First-principles data

We ran optB86b-vdW on r2SCAN geometries on Fe migration by the interstitial mechanism in Ta in P42/mnm (remark: not checked against measurements) and found that its dissolution energy of Fe at the rate-limiting saddle point (reference: bulk iron) is 2.51 eV.
We ran harmonic transition-state theory on r2SCAN+rVV10//rev-vdW-DF2 on the reaction Ni(PF3)3* → Ni(PF3)2* + PF3* on Al-terminated Ni2Al3(10-11) (remark: the same calculation in rev-vdW-DF2 missed its lab check on barriers; no saddle was found on the path) and found that its log₁₀ of the forward rate constant k_f (s⁻¹) at 200 °C is 13.0, its log₁₀ of the forward rate constant k_f (s⁻¹) at 300 °C is 13.1 and its log₁₀ of the forward rate constant k_f (s⁻¹) at 400 °C is 13.1.
When a shorted PbZr0.5Ti0.5O3-based FeCAP (P4mm phase, (001) orientation) with Au(001) electrodes (17 cation planes thick, ending in PbO, ordered alloy, fcc Au strained to fit the film, abrupt single-domain model, planes counted from the interface that the polarization points away from) is calculated with r2SCAN+rVV10 (remark: not checked against measurements), the avg. cation Bader charge, cation plane no. 1 is 1.40 e, the avg. cation Bader charge, cation plane no. 2 is 2.47 e, the avg. cation Bader charge, cation plane no. 3 is 1.40 e, the avg. cation Bader charge, cation plane no. 4 is 2.47 e, the avg. cation Bader charge, cation plane no. 5 is 1.40 e and the avg. cation Bader charge, cation plane no. 6 is 2.47 e.
We ran ωB97M-V/SMD//B3LYP-D4 with no outer waters on the dication [Zr(C4H4O5)(H2O)5]²⁺ in water (distorted capped trigonal prismatic, singlet, ligand bound by 1 alcohol O and 1 carboxyl O, protonated at carboxyl O; ligand, in any protonation state: L-malate) and found that its intrinsic atomic orbital partial charge on zirconium is 1.84 e, its intrinsic atomic orbital charge on the L-malate ligand is -0.94 e, its average IAO charge per water ligand is 0.22 e and its intrinsic atomic orbital (IAO) charge of the most positive hydrogen is 0.453 e.
When an N atom (in C8H24N4Ta; bonded to 2 C and Ta; one of 3 alike) of the adsorbed product of the step O-H* + Ta(NMe2)5 → O-Ta(NMe2)4* + HNMe2 on hydroxylated m-HfO2(-111) with terminal and bridging OH coverages of 2.3 and 2.3 nm⁻² (adsorbate coverage of 0.76 per nm²) is calculated with r2SCAN+rVV10 (remark: the product may have lower forms), the smallest bonded N–C distance is 1.45 Å, the longest N–C bond length is 1.46 Å, the bond distance R(N–Ta) is 2.04 Å and the vertical distance above the highest heavy atom of the adsorbate-free surface is 2.7 Å.
We ran DFT-PBEsol on Mo randomly substituted for Si in molybdenum disilicide in I4/mmm, tetragonal (defect site fraction 3.2/100 overall, 5% on Si sites, spin-polarized with FM initial guess) (remark: relaxed without spin) and found that its estimated relative weight of Mo states in the Fermi-level PDOS is 86 % and its estimated relative weight of Si states in the Fermi-level PDOS is 14 %.
When an As dangling bond (backed by three Ga) near the interface of HfO2 on GaAs(110) (1.2 Å into the GaAs from interface 2, the lower (110) face of GaAs against HfO2, total charge 0, reaction: As• + NH3 → As-NH2 + H) is calculated with r2SCAN+rVV10 (remark: one path at one site in one model; the released atom ends up bonded, not free; more than one step, with one saddle converged; not checked against measurements), the activation barrier in the forward direction is 2.26 eV.
When substitutionally Ge-doped MgZnO2 (Pmc21, 12.5% of Zn sites, 2.6×10²¹ cm⁻³) (long-range-ordered alloy, q = 0 dopant with periodic images, r2SCAN lattice of the undoped host, site point group m, no SOC) is calculated with HSE06 on r2SCAN geometries (remark: not checked against measurements; the host is distorted throughout the cell; another form is close in energy, and other methods may prefer it), the calculated ⟨E_IB⟩ − E_V of the lowest gap impurity band is 0.25 eV, the calculated lower band edge of the lowest impurity band inside the band gap above the valence-band top is 0.14 eV, the calculated upper edge of the lowest impurity band in the forbidden gap relative to the valence-band top is 0.31 eV, the occupancy of the lowest in-gap impurity band is 100 %, the Ge-projected weight of the lowest gap impurity band is 5 % and the share on Ge's neighbours of the lowest impurity band in the gap is 25 %.
We ran HSE06 on r2SCAN geometries on a Zn atom (bonded to 4 O; 2.69 Å from the defect) at an O vacancy holding one H (charge -1; as H on metal; the missing O was bonded to 2 In and 1 Ga; nearest metals In at 2.0 Å, In at 2.1 Å, Ga at 2.1 Å, Zn at 2.7 Å and Zn at 3.2 Å) in amorphous In-Ga-Zn-O (In:Ga:Zn = 2:1:1) (remark: such values missed their lab check; a learned potential made the glass; it may ionize in a larger cell; metals trap two of the electrons, and in HSE06 such forms are almost never as stable as charge +1) and found that its C_Q(⁶⁷Zn) is -23.8 MHz.
When an In atom (bonded to 5 O; 2.62 Å from the defect) at interstitial H (charge -1; as H on metal; nearest metals In at 1.8 Å, In at 2.6 Å, In at 2.9 Å, In at 3.0 Å and In at 3.1 Å) in amorphous In-Ga-Zn-O (In:Ga:Zn = 10:1:1) is calculated with LAK on r2SCAN geometries (remark: such values missed their lab check, which had only other elements; a learned potential made the glass; the structure isn't a minimum in HSE06; usually not the lowest form at this charge), the nuclear quadrupole interaction constant C_Q(¹¹⁵In) is -161 MHz.
We ran hybrid DFT (HSE06) on oxygen vacancy with 2 incorporated hydrogen atoms near the interface of amorphous La2O3 on amorphous SiO2 (at a depth of 1.8 Å in amorphous La2O3 from interface 1) (remark: one site in one model; the passivant doesn't stay bonded at the defect; the defect moves or rebonds away from this site; its depth differs with its charge) and found that its total spin moment in charge state +4 is 0.00 μ_B.
We ran r2SCAN + harmonic transition-state theory on B diffusing interstitially in purple plague in Fm-3m, cubic (lowest-energy state has B occupying an Au site with that Au displaced, partial pressures of B2H6 and H2 both 1 bar, assuming dilute solution and no compound) (remark: not checked against measurements; the lowest interstitial has a host atom off its site, which may take a high barrier to reach; the barrier differs much at the rougher settings that chose the path) and found that its base-10 logarithm of the permeability in atoms per meter per second at 100 °C is -15.6, its base-10 logarithm of the permeability in atoms per meter per second at 400 °C is 4.2 and its base-10 logarithm of the permeability in atoms per meter per second at 800 °C is 13.4.